| formula | case | functional | remark | result |
|---|---|---|---|---|
| subsurface interstitial B under the Al/Ni-terminated NiAl(110) surface | 1.4 B atoms/nm², most stable site up to 2.15 Å deep | r2SCAN+rVV10 on rescaled rev-vdW-DF2 geometries | the same calculation in rev-vdW-DF2 missed its lab check on pure metals | energy of absorption per B atom from BH₃ gas with release of 3/2 H₂ gas (negative if exothermic) 0.53 eV; ΔE vs. B(ads) 0.84 eV |
| substrate-free HfO₂ film with a thickness of 8 cation layers, cut parallel to the (011) plane of the polar Pca21 crystal | bulk P along [001], NH-substituted surfaces (3 O replaced per 37 Å² on each) | r2SCAN+rVV10 | not checked against measurements; sensitive to the arrangement of H | vacuum-level shift on going from the negatively to the positively polarised face -1.31 eV |
| gaseous HfCl2(OEt) | name: dichloro(ethoxo)hafnium | binary-encounter-Bethe (BEB) theory on Hartree-Fock orbitals with an ωB97M-V threshold | not checked against measurements; Hartree-Fock's electronic state may differ from DFT's | maximum total ionisation cross section by electron impact 16.7 Å²; incident electron energy at maximum ionization cross section 74 eV |
| clean TiN(100) | Sn atom (in C6H18N3Sn; bonded to 3 N, and to Ti of the surface) of reacted Sn(NMe2)4 (split into C6H18N3Sn (on Ti) and C2H6N (on Ti)), coverage 0.86 × 10¹⁴ cm⁻² | PBEsol ΔSCF on r2SCAN+rVV10 geometries | not checked against measurements; other products may be lower | core-level Sn 3d5/2 binding-energy shift (relative to Sn bonded to 4 N in gaseous Sn(NMe2)4, after adding the adsorbate-free surface's work function) -2.40 eV |